First-principles data

formula  system  functional  result
the reaction HCOOH* → CHOH* + O* on Rh(111) precovered with 1.9 (MeCp) per nm²  1.57 nm² cell  RPBE//rev-vdW-DF2  E$_a$ of the reverse step, with the products adsorbed apart as the reference 0.77 eV; E$_{TS}$ − E(gas-phase reactant) 1.28 eV
surface reaction O$_2$(ad) → 2 O(ad) on Ru(0001) with coadsorbed CH$_3$ (5.9 nm⁻²)  surface cell area 1.02 nm²  RPBE//rev-vdW-DF2  E$_a$ of the reverse step, with the products adsorbed apart as the reference 3.24 eV
BH$_3$* + F* → BH$_2$* + HF* on Mo(321) (10.8 F/nm² precoverage)  surface cell area 1.11 nm²  RPBE//rev-vdW-DF2  E$_a$ of the reverse step, with the products adsorbed apart as the reference 0.87 eV